| Formula | Method | Result |
|---|---|---|
| Cr(110) on NbN(110) (rock salt structure) | r2SCAN+rVV10 | work of separation 3.86 J/m²; work of adhesion (at most twice the metal's surface energy) 3.86 J/m²; contact angle 76.6 degrees; spacing 1.65 Å |
| hexagonal BeO (0001)A deposited on orthorhombic Mg₂PN₃ (100) | r2SCAN+rVV10 | work of separation 1.66 J/m²; shortest distance across 1.65 Å; interface dipole -0.255 eV |
| cubic KI (100) deposited on monoclinic HfO₂ (101̄), fit 2 | r2SCAN+rVV10 | work of separation 0.499 J/m²; shortest distance across 2.55 Å; interface dipole -0.767 eV |
| cubic K₂SiF₆ (110) deposited on orthorhombic Sr₂Ta₂O₇ (010) | r2SCAN+rVV10 | work of separation 0.527 J/m²; shortest distance across 2.43 Å; interface dipole 0.288 eV |